DFT results

CeSiI in P3̄m1, No. 164 by r2SCAN+rVV10 → per-atom electron population of the occupied Ce(5d) states 2.2, per-atom electron population of the occupied Ce(4f) states 1.2, barycentre of the filled part of the Ce 4f band referenced to the Fermi energy -0.40 eV, per-atom electron population of the occupied Si(3p) states 2.7, per-atom electron population of the occupied I(5p) states 5.2, barycentre of the filled part of the I 5p band referenced to the Fermi energy -3.68 eV
Np(HPO3)2 in C2/m by r2SCAN+rVV10 → per-atom electron population of the occupied P(3p) states 1.4, occupied P 3p band center relative to the valence band maximum -6.52 eV, per-atom electron population of the occupied O(2p) states 4.9, occupied O 2p band center relative to the valence band maximum -3.97 eV
Y₂Au₃Zn₄Ga in P4̄m2, No. 115 by r2SCAN → per-atom electron population of the occupied Y(4d) states 2.3, barycentre of the filled part of the Y 4d band referenced to the Fermi energy -2.44 eV, per-atom electron population of the occupied Au(5d) states 9.7, barycentre of the filled part of the Au 5d band referenced to the Fermi energy -5.16 eV, per-atom electron population of the occupied Zn(3d) states 10, barycentre of the filled part of the Zn 3d band referenced to the Fermi energy -7.58 eV
KCr₃Te₃ in P6₃/m, No. 176 by r2SCAN → per-atom electron population of the occupied Te(5p) states 4.7, occupied Te 5p band center relative to the valence band maximum -2.66 eV